First-principles data

wurtzite CdSe (P63mc), (11-20) surface, 8.6 Å film by DFT (PBEsol) -> ionization potential (IP) 5.8 eV; vs experiment: CdSe (wurtzite, P63mc): ionisation energy 6.62 eV (photothreshold)
(10-11)-oriented CaZn2Sb2 surface (P-3m1), thickness t = 13.8 Å by optB86b-vdW -> ionization potential (IP) 4.1 eV
(11-20)-oriented CaCd2P2 surface (P-3m1), thickness t = 8.6 Å by DFT (PBE) -> ionization potential (IP) 4.4 eV
LiGaCl4 (C2/m), 2D sheet, 2-layer-thick film by HSE06@PBE -> ionization potential (IP) 8.7 eV
ferroelectric LiTaO3 (R3c), (11-20) surface, 10.4 Å film by DFT (PBEsol) -> ionization potential (IP) 6.7 eV
stishovite (SiO2), (110) facet, thickness t = 11.9 Å by DFT-LDA -> ionization potential (IP) 8.3 eV; vs experiment: SiO2 (amorphous): ionisation energy 9.4 eV
(10-10)-oriented CsTlI2 surface (P-3m1), thickness t = 18.0 Å by DFT (PBEsol) -> ionization potential (IP) 5.6 eV
InSbTeSe2, 2D sheet by vdW-DF-cx (remark: doubtful) -> ionization potential (IP) 5.6 eV
ZnGa2S4, (101)-oriented film, thickness ≈ 9 Å, indices referred to the ordered cell, O substituted for the outermost S by DFT-LDA -> ionization potential (IP) 6.8 eV
(010)-oriented Ca2SnO4 surface (Pbam), thickness t = 9.7 Å by PBE+rVV10L -> ionization potential (IP) 5.2 eV
wurtzite AlAs (P63mc), (11-20) surface, 12.0 Å film by WC -> ionization potential (IP) 5.4 eV; vs experiment: AlAs (F-43m): ionisation energy 6 eV
ordered InTe0.5Se0.25S0.25, 2D sheet by DFT (r2SCAN) (remark: doubtful) -> ionization potential (IP) 5.4 eV
(10-10)-oriented wurtzite LiCl surface, thickness t = 6.8 Å by DFT (PBE) -> ionization potential (IP) 7.6 eV
(100)-oriented alpha-PbO2-type GeO2 surface (Pbcn), thickness t = 8.8 Å by rSCAN -> ionization potential (IP) 8.8 eV
(110)-oriented ordered Cs0.5K0.5F surface (P4/mmm), thickness t = 11.4 Å by DFT (r2SCAN) -> ionization potential (IP) 5.5 eV
(010)-oriented Ge2Sb2Te5 surface (Cm), thickness t = 6.1 Å by hybrid DFT (HSE06) -> ionization potential (IP) 4.8 eV